{"compound": "LaAgO", "space_group": "P4/nmm", "system": "(100) surface, 6.0-Å-thick slab", "method": "MS0", "electron affinity [eV]": 2.0}